First-principles data

CoPuC2 (Amm2) was studied in GGA-PBEsol, where its longest Pu bond length in the first coordination shell equals 2.936 angstrom. Within GGA-PBEsol, Ru2PuSi2 (Fmmm) ((001) in-plane biaxial strain of +3.6%) (remark: not the ground state) is found to have a longest Pu bond length in the first coordination shell of 3.252 angstrom and a perpendicular strain ε_⊥ along the (001) normal of -2.905 %.